DFT results

At the PBEsol level, Al1 As1 Ga2 P2 (space group I-4m2, #119) (remark: doubtful) shows a conduction-band effective mass of 0.35 m_0.